## HCOOH(a) → HCOO(a) + H(a) on the Mo(321) surface with a preadsorbed iodine density of 5.4 atoms/nm², cell cross-section 1.11 nm^2
harmonic transition-state theory on rev-vdW-DF2 results
remark: this method missed its lab check on clean surfaces' barriers; any barrier to entering the layer is left out
log10(s_r) at 300 °C, with s_r the reactive sticking coefficient without blocking by the layer: -1.6

## amorphous Ga-Zn oxide (Ga:Zn = 1:5), Zn atom (bonded to 4 O and 1 H; to 4 O without the defect; 2.02 Å from the defect) at interstitial H (charge -1; as H on metal; nearest metals Zn at 1.5 Å, Zn at 2.0 Å, Zn at 2.7 Å, Zn at 2.8 Å and Zn at 3.0 Å)
r²SCAN results
remark: not checked against measurements; a learned potential made the glass; usually not the lowest form at this charge; without the cell's charged background, about 0.2 eV higher per unit of positive charge; with the core hole its sign may differ
initial-state Zn 1s binding energy relative to the average for zinc in the defect-free film: 0.33 eV
initial-state Zn 1s core-level binding energy shift relative to the same atom in the defect-free structure: 0.15 eV

## amorphous In-Ga-Zn oxide (In:Ga:Zn = 3:2:1), Ga atom (bonded to 5 O; 3.75 Å from the defect) at an O vacancy holding one H (charge -1; as H on metal; the missing O was bonded to 2 In and 1 Ga; nearest metals Ga at 1.9 Å, In at 2.3 Å, In at 2.3 Å, In at 3.3 Å and In at 3.5 Å)
LAK on r2SCAN geometries results
remark: such values missed their lab check; a learned potential made the glass; it may ionize in a larger cell; metals trap two of the electrons, and in HSE06 such forms are almost never as stable as charge +1; the sign means little, as η is near 1
⁷¹Ga NMR quadrupolar coupling parameter C_Q: 15.9 MHz

## clean Si(100)-p(2×2) (buckled dimers) + 10.2 Cl/nm², one impact of a neutral 15 eV Ar atom, 0° incidence, aimed 0.1 Å from the midpoint of the widest opening between the uppermost atoms, line of flight 0.29 Å from a Cl atom lying 1.1 Å beneath the top and 0.60 Å from a Si atom lying 3.0 Å beneath the top, T_slab = 0 K, depths below the topmost host atom (negative above)
r2SCAN molecular dynamics results
remark: one trajectory, not a mean
depth of the incident particle at 1.3 fs: -2.57 Å
depth of the incident particle at 8.9 fs: -1.92 Å
depth of the incident particle at 16.7 fs: -1.27 Å
depth of the incident particle at 25.2 fs: -0.64 Å
depth of the incident particle at 29.7 fs: -0.41 Å
depth of the incident particle at 53.5 fs: -0.28 Å

## diffusion of the pair of substitutional S and a vacancy on Al sites along the coincidence interface of Al3Sc(111) with Ta-terminated WC-type TaN(0001), near-coincidence 1:4 cell, rotated through 0°, TaN layer under -1.6% and -1.6% in-plane strain
GGA-PBEsol results
remark: the same calculation in r2SCAN missed its lab check; an idealized interface
activation energy for migration along [10-1]: 1.26 eV
activation energy for migration along [-12-1]: 1.26 eV
minimum migration barrier over directions, relative to the bulk value: -0.09 eV
migration barrier in the easiest direction minus the bulk's, plus the segregation energy: -0.20 eV

## clean (001)-oriented monoclinic HfO2 surface, Al atom (bonded to 3 C, and to O of the surface) of intact adsorbed AlEt3, surface coverage 0.95 nm⁻²
HSE06 ΔSCF on r2SCAN+rVV10 geometries results
remark: not checked against measurements; the surface is metastable, as it has a lower form; at best metastable, as a reacted form is lower
Al 2p3/2 core-level shift relative to Al bonded to 3 C in gas-phase AlEt3: -0.87 eV

## Si3H8* → SiH3SiH2* + SiH3* on silicon-terminated tetragonal MoSi2(112) with 8.1 preadsorbed Cl/nm², cell cross-section 1.24 nm^2
optB88-vdW//rev-vdW-DF2 results
remark: the same calculation in rev-vdW-DF2 missed its lab check on clean surfaces' barriers; the layer has a lower arrangement that the search missed; the surface itself rearranges; the layer rearranges into a higher form than its reference, and a lower one may exist; may include a further rebuilding of the surface; DFT didn't follow the whole path
transition-state energy relative to the gas-phase reactant: 2.48 eV
coverage-induced shift of the transition-state energy from its clean-surface value, both relative to the gas phase: 2.49 eV

## Sc(acac)3 adsorbed on Al/Sc-terminated Al3Sc(111) precovered with 15.3 Al per nm², 2.03 nm² cell, acac: acetylacetonate
RPBE//rev-vdW-DF2 results
remark: the same calculation in rev-vdW-DF2 missed its lab check on clean surfaces; the surface itself rearranges; an adsorbed state may be short-lived
adsorbate binding energy (negative = attractive): 0.47 eV

## single Cu adatom on Ta(110) with Mn in a quarter of its top layer
GGA-PBEsol results
remark: the clean slab's structure differs between functionals; the added element's arrangement is assumed
shortest interatomic distance to Mn at the equilibrium adsorption site (lowest in energy): 2.36 Å
z_ad − z_top(clean) at the lowest-energy site: 1.66 Å
q_Bader at the most stable adsorption site: -0.38 e
adatom spin moment magnitude (Hirshfeld) at the preferred adsorption site: 0.00 Bohr magnetons

## reaction 1/2 [RhCl(CO)2]2(g) + 1/3 NH3(g) → Rh(s) + 2 CO(g) + 1/6 N2(g) + HCl(g)
RPBE//rev-vdW-DF2 results
remark: this method missed its lab check, putting depositions too far uphill
reaction energy (electronic): 1.97 eV
thermodynamic driving force as ΔG of reaction at 200 °C, each gas at 1 bar: 0.22 eV
thermodynamic driving force as ΔG of reaction at 300 °C, each gas at 1 bar: -0.10 eV
thermodynamic driving force as ΔG of reaction at 400 °C, each gas at 1 bar: -0.41 eV

## clean (101) surface of anatase TiO2, reaction Ti* + 4 Htfac(g) → Ti vacancy holding 4 H + Ti(tfac)4(g) (tfac = trifluoroacetylacetonate) at a top Ti atom (originally bonded to 5 O), 1.55 nm^2 surface supercell
HSE06-D3(BJ)//r2SCAN+rVV10 results
remark: r2SCAN+rVV10 missed its lab check on which materials etch
net reaction energy per atom removed: -0.42 eV

## rhombohedral ZnInGaO4 (indium gallium zinc oxide) (space group R3m), V_Ga, modeled as ordered, q = -3 defects at 1E20/cm³, no phonon scattering by electrons or holes
r2SCAN + T-matrix and Boltzmann transport results
remark: this method missed its lab check on dopants that give free carriers; the defect's scattering is probably a little low; the real, disordered material conducts heat much less well; a lower structure may have been missed; this charge state may not be the stable one
average inverse relaxation time for phonon-defect scattering at 0.5 THz: 0.14 ns⁻¹
average inverse relaxation time for phonon-defect scattering at 1 THz: 2.3 ns⁻¹
average inverse relaxation time for phonon-defect scattering at 1.5 THz: 15 ns⁻¹